AgInHfS4 (silver indium hafnium sulfide) (Imma, No. 74), neutral Hf vacancy defect, 56 atoms per supercell, pure elements as reference by hybrid DFT (HSE06) (remark: doubtful: it includes the strain energy of another functional's geometry) → formation energy 11.03 eV
W3TaS2Se6 (Pmm2, No. 25), neutral W vacancy defect (site 2 of 3), 24 atoms per supercell, pure elements as reference by r2SCAN+rVV10 → formation energy 4.42 eV
In4Ga3As7 (indium gallium arsenide) (P1, No. 1), neutral As-on-Ga antisite defect (site 2 of 3), 28 atoms per supercell, pure elements as reference by r2SCAN+D3(BJ) (remark: doubtful: it includes the strain energy of another functional's geometry) → formation energy 2.16 eV
intermetallic TiNb15 (Pm-3m, No. 221), neutral Nb vacancy defect (site 2 of 4), 32-atom supercell, Nb-rich conditions by DFT (PBEsol) → formation energy 2.69 eV
intermetallic CaRhZn (C2/m, No. 12), neutral Ca vacancy defect, 36 atoms per supercell, pure elements as reference by vdW-DF-cx (remark: doubtful: it includes the strain energy of another functional's geometry) → formation energy 2.11 eV
In3Ga4Sb7 (indium gallium antimonide) (P1, No. 1), neutral Ga vacancy defect (site 1 of 4), 28 atoms per supercell, pure elements as reference by BEEF-vdW (remark: doubtful: it includes the strain energy of another functional's geometry) → formation energy 1.45 eV
intermetallic La4PdSn3 (Pmm2, No. 25), neutral Sn-on-La antisite defect (next to 2 La, 2 Pd and 5 Sn), 32 atoms per supercell, pure elements as reference by r2SCAN+SOC (remark: doubtful: it includes the strain energy of another functional's geometry) → formation energy 2.15 eV
intermetallic Mg14NbCu (P-6m2, No. 187), neutral interstitial H atom, 48 atoms per supercell, pure elements as reference by hybrid DFT (HSE06) (remark: doubtful: it includes the strain energy of another functional's geometry) → formation energy -0.31 eV